Task: estimate the r2SCAN meta-GGA result for Ta on Ti's site in amorphous Ti38B25N37 (mean over sites) (remark: not checked against measurements; a learned potential made the glass; sites were chosen for an easy hop of the host's atom).
Answer: solute–vacancy binding energy for an adjacent Ti vacancy (positive = attraction) 0.10 eV, activation barrier for a jump into an adjacent vacant Ti site 1.72 eV and difference in vacancy-mediated diffusion activation energy from Ti self-diffusion, taken as barrier difference less vacancy binding energy 0.42 eV

Q: What does DFT (PBEsol) give for the band of the Hf-O stretch of OH bonded to Hf (one mode per cell) at the reacting site after the step O-H* + O-Hf(OH)3* → (O)2Hf(OH)2* + H2O (earlier: HfCl4 binds at O-H and loses Cl as HCl, then H2O replaces the grafted group's Cl with OH, releasing HCl (three times)) on hydroxylated alpha-Al2O3 (0001) carrying 15.3 × 10¹⁴ bridging OH/cm² (cell area 1.4 nm²) (remark: such values missed their lab check in r2SCAN+rVV10; the product may have lower forms)?
A: The ν̃_harm is 616 cm⁻¹.

Q: What does DFT (PBEsol) give for rock-salt MgO with 1 Zn for Mg in 16 formula units (stress-free, space group Im-3m, pseudocubic axes a ≤ b ≤ c) (remark: not checked against measurements)?
A: The length of lattice vector a is 4.214 Å, the b is 4.214 Å, the c-axis length is 4.214 Å and the volume per f.u. is 18.71 Å3.

Task: estimate the HSE06 ΔSCF result for a Si atom (bonded to 4 N at 1.66 to 1.85 Å; 2.8 Å from the defect's centre; 4.5 Å into the amorphous Si3N4 from the other interface) at a Si dangling bond (backed by three N) with Sb in place of the Si (charge +1; spin moment 1 μB; 6.7 Å into the amorphous Si3N4 from the interface) in a stack of SiO2/Si3N4 (remark: atoms' shifts narrowly missed their lab check; one small model of the interface; the mean of any spin-split line; the frozen core made Si's shifts 12% too large in test molecules).
Answer: Si 2p chemical shift from the average binding energy in the bulk-like region of the amorphous Si3N4 in the absence of the defect 0.42 eV

Q: What does LC-ωPBE-D3(BJ)/SMD//B3LYP-D4 give for Ge–Ge bond scission by OH⁻ in water for the germanium model cluster Ge(GeH3)(OH)F–GeH3 (with 3 extra explicit water molecules and 1 M etchant, via an associative route) (remark: this method missed its lab check)?
A: The relative Gibbs energy of the post-reaction complex (25 °C, separated reactants as zero) is -20.5 kJ/mol.

Task: estimate the r2SCAN with HSE06 band edges result for Bi on Se's site in Zn4SeS3 in P-43m (an ordered alloy, with the pure elements as reservoirs) (remark: not checked against measurements).
Answer: ΔHf (EF = E_VBM + Eg/2) 3.80 eV and most stable charge state with the Fermi level at midgap 0.00 e

Task: estimate the r2SCAN+rVV10 on r2SCAN geometries result for cleavage along a (100) plane doped with Mn at Cu sites in cubic Cu in Fm-3m (1 Mn per 4 primitive in-plane unit cells (planar density 3.92 × 10¹⁴ cm⁻²), electrically neutral cell, fracture plane between layers initially 1.79 Å apart) (remark: not checked against measurements).
Answer: ideal work of separation to form two relaxed surfaces 3.97 J/m²

Q: What does binary-encounter-Bethe (BEB) theory on Hartree-Fock orbitals with an ωB97M-V threshold give for gaseous ZrCl3(OiPr) (name: trichloro(isopropoxo)zirconium) (remark: not checked against measurements)?
A: The total ionisation cross section σ_ion for 12 eV electrons is 0.201 Å² and the total ionisation cross section σ_ion for 15 eV electrons is 1.92 Å².

Q: What does r2SCAN+rVV10 give for w-ZnO with 8.33% Al and 4.17% compensating vacancies on the cation sublattice (fully relaxed, one Zn42Al4O48 SQS, uniform switching through the layered hexagonal (P6_3/mmc) structure) (remark: this method missed its lab check; real films switch at far lower fields)?
A: The intrinsic Ec from the steepest slope of the path (forward) is 16.3 MV/cm and the theoretical intrinsic coercivity from the steepest slope of the polarization-reversal path, backward is 15.4 MV/cm.

Task: estimate the r2SCAN+rVV10 result for pyridine adsorbed on Si(111), with one F on each top Si atom (molecular adsorption, coverage 0.87 nm⁻²) (remark: an idealized termination).
Answer: min. d(N–Si), adsorbate N to surface Si 1.95 Å, largest change in d(C–C) from the free to the adsorbed molecule -0.010 Å and largest C-N bond length change, adsorbed minus free molecule 0.010 Å

Task: estimate the optB88-vdW//rev-vdW-DF2 result for the reaction Al(MeCp)I2* → AlI2* + (MeCp)* on Al-terminated D023-ZrAl3(110) (remark: the same calculation in rev-vdW-DF2 missed its lab check).
Answer: forward barrier Ea,fwd, referenced to the adsorbed reactant 0.19 eV and transition-state energy referenced to the vapour-phase reactant -2.32 eV

Task: estimate the HSE06 hybrid DFT result for a regular Si–Si bond with 2 extra H near the interface of SiO2 on Si0.75Ge0.25(001) strained to the silicon lattice (d_int = 1.6 Å (in Si0.75Ge0.25, from interface #1)) (remark: one site in one model; shallow levels aren't counted; includes a wider rearrangement of the stack; its depth differs with its charge).
Answer: charge state with the lowest formation energy at every Fermi level in the Si0.75Ge0.25 gap 0.00 e

Q: What does DFT-LDA give for wurtzite Al0.75Sc0.25N with Si on 2.08% of the cation sites and C on 2.08% of the anion sites (stress-free, one quasi-random Al35Sc12SiCN47 cell, uniform polarization reversal through the layered hexagonal structure) (remark: not checked against measurements)?
A: The barrier height for polarization switching is 91.6 meV per formula unit, the total energy change on polarization reversal with the dopant configuration frozen is 17.6 meV per formula unit and the ½ΔP on switching, c-axis component is 117.3 μC cm⁻².

Task: estimate the r2SCAN meta-GGA result for W diffusion along the Σ13 (31-40)[0001] symmetric tilt grain boundary in hcp Ru (remark: this method missed its lab check; may depend on the cell's width).
Answer: Em of the W interstitial/interstitialcy along [5-720] 2.25 eV

Task: estimate the LAK on r2SCAN geometries result for an O atom (bonded to 2 In and 1 Ga; 3.83 Å from the defect) at an O vacancy (charge +2; the missing O was bonded to 1 In and 2 Ga; nearest metals Ga at 2.2 Å, Ga at 2.4 Å, Ga at 2.8 Å, Ga at 2.8 Å and In at 2.9 Å) in amorphous oxide of In and Ga in the atomic ratio 1:5 (remark: such values missed their lab check; a learned potential made the glass).
Answer: electric quadrupole coupling constant C_Q of the O-17 nucleus 4.76 MHz

Task: estimate the r2SCAN meta-GGA result for an O atom (bonded to 2 In and 1 Zn; to 1 In and 2 Zn without the defect; 3.00 Å from the defect) at interstitial H (charge -1; as H on metal; nearest metals Zn at 1.6 Å, Zn at 1.7 Å, In at 2.9 Å, In at 3.3 Å and Zn at 3.6 Å) in amorphous oxide of In and Zn in the atomic ratio 2:1 (remark: such values missed their lab check; a learned potential made the glass; usually not the lowest form at this charge; includes a lasting rearrangement of the glass).
Answer: electric quadrupole coupling constant C_Q of the O-17 nucleus 6.17 MHz and EFG asymmetry parameter η 0.54

Q: What does DD-PBE0 on HSE06 geometries give for a pair made of a vanadium dopant on a silicon site and hydrogen in an interstitial position in 4H-SiC (4H polytype, charge -1, spin 1/2, on the hexagonal site of Si, about Cs symmetry, nucleus: Si with 4 C at 1.84 to 1.89 Å, 3.13 Å from the atom with the most spin, mean of 2 alike) (remark: a mean over unlike nuclei or directions; the isotropic part lacks core polarization)?
A: The ²⁹Si a_iso is -20.0 MHz and the b(²⁹Si) (A∥ = a + 2b) is -1.31 MHz.

Q: What does r2SCAN on HSE06 geometries give for P(In)-V(In) in InP (charge 0, spin 1/2, about Cs symmetry, nucleus: In with 4 P at 2.55 to 2.58 Å, 2.55 Å from the atom with the most spin, mean of 2 alike) (remark: a lower, rearranged state exists; the isotropic part lacks core polarization; in a test radical the isotropic part was over 25% off the all-electron value)?
A: The isotropic hyperfine coupling constant a_iso for ¹¹⁵In is -83.3 MHz and the b(¹¹⁵In) (A∥ = a + 2b) is 1.81 MHz.

Q: What does HSE06 hybrid DFT give for Mg(Zr)-Nb(Zr) in m-ZrO2 (charge -2, spin 1/2, about C1 symmetry, nucleus: O with 1 Zr at 1.98 Å, 1 Nb at 1.99 Å and 1 Mg at 2.16 Å, 1.99 Å from the atom with the most spin)?
A: The principal component of A(¹⁷O) with the smallest absolute value is -4.05 MHz, the ¹⁷O HFC principal value Aii (second largest in magnitude) is 7.34 MHz, the ¹⁷O HFC principal value Aii (greatest in magnitude) is 8.83 MHz and the core correction A1c to the ¹⁷O Fermi-contact hyperfine coupling is 1.07 MHz.

Task: estimate the HSE06 ΔSCF on r2SCAN+rVV10 geometries result for a C atom (bonded to 2 F, and to O of the surface) of intact adsorbed CF2 on hydroxylated MgO(111), with 13.1 bridging OH per nm² (coverage 1.09 per nm²) (remark: its lab check passed, but had no case like this; at best metastable, as a reacted form is lower).
Answer: EB(C 1s) (adsorbate-free surface E_vac = 0, calibrated to one experimental line) 291.70 eV

Task: estimate the r2SCAN+rVV10 result for an O atom (in C4H11O3Ti; bonded to H and Ti; accepting an H bond from O, donating an H bond to O) of the adsorbed product of the step O-Ti(OEt)3* + H2O → O-Ti(OH)(OEt)2* + EtOH (earlier: Ti(OEt)4 monomer binds at O-H and loses OEt as EtOH) on hydroxylated (001) surface of anatase TiO2 with 4.7 terminal OH groups per nm² (adsorbate coverage of 0.78 per nm²) (remark: the real surface's full reconstruction is left out; the product may have lower forms).
Answer: oxygen–hydrogen bond length 0.98 Å, oxygen–titanium bond length 1.81 Å, H···A distance as acceptor A in O–H···A 1.99 Å, H-bond distance between its own H and the accepting O atom 1.80 Å and height above the topmost non-hydrogen atom of the adsorbate-free surface 1.4 Å

Q: What does r2SCAN meta-GGA give for a Zn atom (neighbours O at 1.97, 2.02, 2.05, 2.14 and 2.16 Å; nearest metal In at 2.84 Å) in amorphous In-Ga-Zn oxide (In:Ga:Zn = 3:2:1) (defect-free, quenched sample 4) (remark: not checked against measurements; a learned potential made the glass)?
A: The Zn 1s binding energy shift without final-state effects, relative to the Zn average in the defect-free film is -0.04 eV.

Q: What does HSE06 on r2SCAN geometries give for a Zn atom (bonded to 4 O; 3.12 Å from the defect) at interstitial H (charge -1; as H on metal; nearest metals Zn at 1.7 Å, Zn at 1.9 Å, In at 2.3 Å, Zn at 2.5 Å and Zn at 3.1 Å) in amorphous 5:1:6 indium-gallium-zinc oxide (remark: such values missed their lab check; a learned potential made the glass; usually not the lowest form at this charge; includes a lasting rearrangement of the glass)?
A: The C_Q(⁶⁷Zn) is -14.6 MHz.

Q: What does r2SCAN + one-dimensional multiphonon theory with HSE06 coupling give for Ir(Si) in zinc-blende Si0.5Ge0.5 (alloy with ordered site occupancy, spin-only moment 1 μ_B at charge state 0, 0 μ_B at charge state -1) (remark: the same atoms are lower as another defect; the spin is unsure; the carrier changes its orbital on the way; from an extrapolated curve; other routes probably dominate; such values missed their lab check badly, and real capture can be far faster)?
A: The direct NMP hole capture cross section, 300 K, charge state -1 is 1.4e-21 cm².

Q: What does HSE06 hybrid DFT give for a V_As–H complex near the pseudomorphic In0.5Ga0.5As/InP(001) interface (d_int = 0.8 Å (in In0.5Ga0.5As, from interface #1)) (remark: one site in one model)?
A: The net spin moment, q = -2 is 0.00 μB, the H–Ga bond length, the shortest bond of the H atom, in charge state -2 is 1.582 Å and the atomic charge of H in the intrinsic atomic orbital basis, charge state -2 is -0.11 e.

Q: What does LAK on r2SCAN geometries give for an O atom (bonded to 4 Zn; 3.79 Å from the defect) at interstitial H (charge -1; as a hydroxyl; nearest metals Zn at 2.3 Å, Zn at 2.3 Å, Zn at 2.4 Å, Zn at 2.4 Å and Zn at 2.5 Å) in amorphous oxide of Ga and Zn in the atomic ratio 1:5 (remark: such values missed their lab check; a learned potential made the glass; it may ionize in a larger cell; metals trap two of the electrons, and in HSE06 such forms are almost never as stable as charge +1; includes a lasting rearrangement of the glass)?
A: The electric quadrupole coupling constant C_Q of the O-17 nucleus is 1.43 MHz.

Task: estimate the LAK on r2SCAN geometries result for a Zn atom (neighbours O at 1.97, 1.98 and 2.01 Å; H at 1.58 Å; nearest metal Zn at 2.72 Å; 1.58 Å from the defect) at interstitial H (charge -1; as H on metal; nearest metals Zn at 1.6 Å, Zn at 1.8 Å, Zn at 2.2 Å, Zn at 3.3 Å and Zn at 3.3 Å) in amorphous oxide of In and Zn in the atomic ratio 1:5 (remark: such values missed their lab check; a learned potential made the glass; usually not the lowest form at this charge; includes a lasting rearrangement of the glass).
Answer: C_Q(⁶⁷Zn) -19.7 MHz and EFG asymmetry parameter η 0.34

Q: What does TASK on r2SCAN geometries give for La-substituted cubic SrTiO3 (Pm-3m) ([La] = 1.0×10²¹ cm⁻³, 6.25% of Sr sites) (periodically repeated neutral dopants, lattice constants fixed at the undoped r2SCAN values, no SOC) (remark: not checked against measurements; forms that distort the whole host were lower)?
A: The carrier group velocity at the Fermi surface divided by that of the pristine host band, corrected for the array's zone folding is 0.98, the fraction of spectral weight remaining in the unfolded band at the Fermi surface (FS) is 99 %, the La character of the band at the Fermi surface is 0.3 % and the projected weight of the undoped band on the atom to be replaced, at the Fermi surface is 0.1 %.

Q: What does r2SCAN-D4/SMD//B3LYP-D4 give for the aqueous reaction Si(NH2)3(NHSi(OH)3) + H2O → Si(NH2)4 + Si(OH)4 (undissociated molecules at 1 mol/L in pure water, no explicit solvent) (remark: checked against only a few measurements)?
A: The reaction free energy at 25 °C is -31.7 kJ/mol.

Task: estimate the PBE0-D3(BJ)/SMD//B3LYP-D4 result for the oxidative attack of HO2⁻ on the Si–Si bond of the SiF3–SiH2OH cluster model of Si in water (3 addl. explicit H2O, 1 M etchant, alt. path (not lowest found), stepwise oxidation) (remark: this method missed its lab check).
Answer: Gibbs free energy barrier at 25 °C (largest rise from the reactants or any preceding minimum) 58.1 kJ/mol

Task: estimate the HISS result for interstitial H near Si3N4 on polar Al0.25Ga0.75N faces (2.0 Å into Al0.25Ga0.75N from interface 2, N face (000-1) of Al0.25Ga0.75N against Si3N4, bonded to 1 N at charge +1 and to 3 Al at charge -1) (remark: one site in one model; the same calculation in HSE06 missed its lab check).
Answer: energy of the +1/-1 transition level relative to the valence-band edge of Al0.25Ga0.75N 3.62 eV

Task: estimate the r2SCAN meta-GGA result for an O atom (bonded to 1 In and 3 Zn at 1.90 to 2.14 Å) in amorphous In-Zn oxide (In:Zn = 1:2) (defect-free, quenched sample 3) (remark: such values missed their lab check; a learned potential made the glass; the sign means little, as η is near 1).
Answer: electric quadrupole coupling constant C_Q of the O-17 nucleus 1.42 MHz and EFG asymmetry parameter η 0.93